Computed values

* a-SiC:H with 42 at.% H (modeled as Si₄₀C₄₄H₆₀), reaction Si-H + H2O → Si-OH + H2 of one molecule with one Si-H bond, at one 1.49 Å bond picked for a low product, with the attacked Si bonded to 1 H and 3 C, and the leaving H to 1 Si, at the transition state: r2SCAN+rVV10 (remark: the glass is a bond-switching model) imaginary normal-mode frequency with the remainder of the glass matrix immobilized 877 cm-1, Si–H distance (attacked atom to leaving atom) 1.74 Å, Si(attacked)–O(molecule) distance 1.92 Å, r(O_mol···H_transferred) 1.09 Å, H–H distance between the leaving and transferred atoms 1.18 Å
* phosphosilicate glass with one P to eight Si (modelled as Si32P4O74), reaction P=O + H2O → P(OH)-OH of one molecule with one P=O bond, at one 1.45 Å bond picked for a low transition state and for a low product, with the attacked P bonded to 4 O, and the double bond's O to 1 P, at the transition state: r2SCAN+rVV10 (remark: the glass is a bond-switching model) imaginary normal-mode frequency with the remainder of the glass matrix immobilized 962 cm-1, distance from the attacked P to the double bond's O 1.53 Å, P(attacked)–O(molecule) distance 2.08 Å, r(O_mol···H_transferred) 1.32 Å, distance from the double bond's O to the transferred H 1.14 Å
* a-GeS₂, reaction Ge-S + H2O → Ge-OH + H-S of one molecule with one Ge-S bond, at one 2.14 Å bond picked for a low transition state and for a low product, with the attacked Ge bonded to 3 S, and the leaving S to 2 Ge at an angle of 100° to the bond, at the transition state: r2SCAN+rVV10 (remark: a learned potential made the glass; the attacked bond doesn't fully break) imaginary normal-mode frequency with the remainder of the glass matrix immobilized 1098 cm-1, Ge–S distance (attacked atom to leaving atom) 2.30 Å, Ge(attacked)–O(molecule) distance 1.86 Å, r(O_mol···H_transferred) 1.36 Å, leaving S–transferred H separation 1.57 Å
* amorphous SiO₂ containing one OH for every six silicon atoms (simulated as Si₃₆O₇₅H₆), reaction Si-OH + HF → Si-F + H2O of one molecule with one Si-OH bond, at one 1.61 Å bond picked as typical, with the attacked Si bonded to 4 O, and the leaving O to 1 H and 1 Si at an angle of 124° to the bond, at the transition state: r2SCAN+rVV10 (remark: the glass is a bond-switching model; the highest of 2 saddles) imaginary normal-mode frequency with the remainder of the glass matrix immobilized 412 cm-1, Si–O distance (attacked atom to leaving atom) 1.76 Å, Si(attacked)–F(molecule) distance 2.03 Å, r(F_mol···H_transferred) 1.30 Å, leaving O–transferred H separation 1.09 Å
* Si₂₇C₁₈O₄₅H₅₄ model of porous organosilicate glass (SiCOH) with two methyls for every three silicon atoms, reaction Si-O + HF → Si-F + H-O of one molecule with one Si-O bond, at one 1.63 Å bond picked as typical, with the attacked Si bonded to 3 O and 1 C, and the leaving O to 2 Si at an angle of 133° to the bond, at the transition state: r2SCAN+rVV10 (remark: the glass is a bond-switching model) imaginary normal-mode frequency with the remainder of the glass matrix immobilized 320 cm-1, Si–O distance (attacked atom to leaving atom) 1.78 Å, Si(attacked)–F(molecule) distance 1.98 Å, r(F_mol···H_transferred) 1.32 Å, leaving O–transferred H separation 1.08 Å
* a-SiO₂, reaction Si-O + HBr → Si-Br + H-O of one molecule with one Si-O bond, at one 1.6 Å bond picked as typical, with the attacked Si bonded to 4 O, and the leaving O to 2 Si at an angle of 165° to the bond, at the transition state: r2SCAN+rVV10 (remark: a learned potential made the glass; the attacked bond doesn't fully break) imaginary normal-mode frequency with the remainder of the glass matrix immobilized 263 cm-1, Si–O distance (attacked atom to leaving atom) 1.84 Å, Si(attacked)–Br(molecule) distance 2.62 Å, r(Br_mol···H_transferred) 2.83 Å, leaving O–transferred H separation 0.98 Å
* Si₂₈B₆P₄O₇₅ glass (a borophosphosilicate with Si, B and P in the atomic proportions 14:3:2), reaction P-O + NH3 → P-NH2 + H-O of one molecule with one P-O bond, at one 1.57 Å bond picked as typical, with the attacked P bonded to 4 O, and the leaving O to 1 P and 1 Si at an angle of 138° to the bond, at the transition state: r2SCAN+rVV10 (remark: the glass is a bond-switching model; the highest of 2 saddles; the H passes by way of another atom; a higher saddle may lie on the way) imaginary normal-mode frequency with the remainder of the glass matrix immobilized 1325 cm-1, P–O distance (attacked atom to leaving atom) 1.65 Å, P(attacked)–N(molecule) distance 1.89 Å, r(N_mol···H_transferred) 1.28 Å, leaving O–transferred H separation 3.27 Å
* amorphous TiO2, reaction Ti-O + H2 → Ti-H + H-O of one molecule with one Ti-O bond, at one 1.87 Å bond picked for a low transition state, with the attacked Ti bonded to 5 O, and the leaving O to 3 Ti at angles of 101° and 124° to the bond, at the transition state: r2SCAN+rVV10 (remark: a learned potential made the glass; other bonds change too; reducing the cations instead may be far more favourable; the attacked bond doesn't fully break) imaginary normal-mode frequency with the remainder of the glass matrix immobilized 493 cm-1, Ti–O distance (attacked atom to leaving atom) 2.00 Å, r(Ti_attacked–H_mol) for the molecule's attacking atom 2.50 Å, distance between the molecule's attacking and transferred hydrogen atoms 0.99 Å, leaving O–transferred H separation 1.20 Å
* hydrogenated amorphous SiCN with 39 atomic percent hydrogen (simulated as Si₃₆N₂₂C₂₈H₅₄), reaction Si-C + HBr → Si-Br + H-C of one molecule with one Si-C bond, at one 1.87 Å bond picked for a low product, with the attacked Si bonded to 1 H, 1 N and 2 C, and the leaving C to 4 Si at angles of 104°, 108° and 129° to the bond, at the transition state: r2SCAN+rVV10 (remark: the glass is a bond-switching model; the highest of 2 saddles) imaginary normal-mode frequency with the remainder of the glass matrix immobilized 938 cm-1, Si–C distance (attacked atom to leaving atom) 1.99 Å, Si(attacked)–Br(molecule) distance 3.33 Å, r(Br_mol···H_transferred) 1.74 Å, leaving C–transferred H separation 1.55 Å
* Si₃₂C₁₆O₄₈H₃₂ model of organosilicate glass (SiCOH) in which one bridge in four is CH₂, reaction Si-O + HCl → Si-Cl + H-O of one molecule with one Si-O bond, at one 1.63 Å bond picked as typical, with the attacked Si bonded to 3 O and 1 C, and the leaving O to 2 Si at an angle of 140° to the bond, at the transition state: r2SCAN+rVV10 (remark: the glass is a bond-switching model; the attacked bond doesn't fully break) imaginary normal-mode frequency with the remainder of the glass matrix immobilized 447 cm-1, Si–O distance (attacked atom to leaving atom) 1.91 Å, Si(attacked)–Cl(molecule) distance 2.29 Å, r(Cl_mol···H_transferred) 3.16 Å, leaving O–transferred H separation 0.97 Å
* amorphous SiOCN with 11% H (modelled as Si40O40N18C10H14), reaction Si-O + NH3 → Si-NH2 + H-O of one molecule with one Si-O bond, at one 1.62 Å bond picked as typical, with the attacked Si bonded to 3 O and 1 N, and the leaving O to 2 Si at an angle of 120° to the bond, at the transition state: r2SCAN+rVV10 (remark: the glass is a bond-switching model; the attacked bond doesn't fully break) imaginary normal-mode frequency with the remainder of the glass matrix immobilized 292 cm-1, Si–O distance (attacked atom to leaving atom) 1.82 Å, Si(attacked)–N(molecule) distance 1.78 Å, r(N_mol···H_transferred) 1.69 Å, leaving O–transferred H separation 1.04 Å
* Si₂₈B₂₄N₅₄C₈H₁₀ model of amorphous SiBCN with 8 at.% hydrogen, reaction Si-N + H2O → Si-OH + H-N of one molecule with one Si-N bond, at one 1.86 Å bond picked for a low transition state, with the attacked Si bonded to 3 N and 1 C, and the leaving N to 3 Si at angles of 107° and 119° to the bond, at the transition state: r2SCAN+rVV10 (remark: the glass is a bond-switching model) imaginary normal-mode frequency with the remainder of the glass matrix immobilized 1058 cm-1, Si–N distance (attacked atom to leaving atom) 2.09 Å, Si(attacked)–O(molecule) distance 1.86 Å, r(O_mol···H_transferred) 1.17 Å, leaving N–transferred H separation 1.36 Å
* FSG (SiOF) with 7 at.% F (modeled as Si₃₆F₈O₆₈), reaction Si-F + H2O → Si-OH + HF of one molecule with one Si-F bond, at one 1.59 Å bond picked for a low transition state, with the attacked Si bonded to 1 F and 3 O, and the leaving F to 1 Si, at the transition state: r2SCAN+rVV10 (remark: the glass is a bond-switching model) imaginary normal-mode frequency with the remainder of the glass matrix immobilized 373 cm-1, Si–F distance (attacked atom to leaving atom) 2.14 Å, Si(attacked)–O(molecule) distance 1.71 Å, r(O_mol···H_transferred) 1.06 Å, leaving F–transferred H separation 1.36 Å
* a-Si₂N₂O, reaction Si-O + H2O → Si-OH + H-O of one molecule with one Si-O bond, at one 1.61 Å bond picked as typical, with the attacked Si bonded to 3 O and 1 N, and the leaving O to 2 Si at an angle of 122° to the bond, at the transition state: r2SCAN+rVV10 (remark: a learned potential made the glass; the attacked bond doesn't fully break) imaginary normal-mode frequency with the remainder of the glass matrix immobilized 524 cm-1, Si–O distance (attacked atom to leaving atom) 1.73 Å, Si(attacked)–O(molecule) distance 1.95 Å, r(O_mol···H_transferred) 1.48 Å, leaving O–transferred H separation 1.07 Å
* organosilicate glass (SiCOH) with one methyl group to three Si (modelled as Si30C10O55H30), reaction Si-O + H2 → Si-H + H-O of one molecule with one Si-O bond, at one 1.63 Å bond picked for a low transition state, with the attacked Si bonded to 4 O, and the leaving O to 2 Si at an angle of 126° to the bond, at the transition state: r2SCAN+rVV10 (remark: the glass is a bond-switching model) imaginary normal-mode frequency with the remainder of the glass matrix immobilized 1085 cm-1, Si–O distance (attacked atom to leaving atom) 1.92 Å, r(Si_attacked–H_mol) for the molecule's attacking atom 1.67 Å, distance between the molecule's attacking and transferred hydrogen atoms 1.00 Å, leaving O–transferred H separation 1.24 Å
* a-Hf₂Si₂O₅N₂, reaction Si-N + NH3 → Si-NH2 + H-N of one molecule with one Si-N bond, at one 1.69 Å bond picked as typical, with the attacked Si bonded to 2 O and 2 N, and the leaving N to 3 Si at angles of 120° and 151° to the bond, at the transition state: r2SCAN+rVV10 (remark: a learned potential made the glass; other bonds change too; the attacked bond doesn't fully break) imaginary normal-mode frequency with the remainder of the glass matrix immobilized 574 cm-1, Si–N distance (attacked atom to leaving atom) 1.80 Å, Si(attacked)–N(molecule) distance 1.89 Å, r(N_mol···H_transferred) 1.54 Å, leaving N–transferred H separation 1.14 Å
* hydrogenated amorphous SiCN with 21 atomic percent hydrogen (simulated as Si₄₆N₃₂C₂₆H₂₈), reaction Si-H + H2O → Si-OH + H2 of one molecule with one Si-H bond, at one 1.49 Å bond picked for a low transition state, with the attacked Si bonded to 1 H, 1 N and 2 C, and the leaving H to 1 Si, at the transition state: r2SCAN+rVV10 (remark: the glass is a bond-switching model; other bonds change too) imaginary normal-mode frequency with the remainder of the glass matrix immobilized 139 cm-1, Si–H distance (attacked atom to leaving atom) 2.08 Å, Si(attacked)–O(molecule) distance 1.89 Å, r(O_mol···H_transferred) 1.00 Å, H–H distance between the leaving and transferred atoms 1.52 Å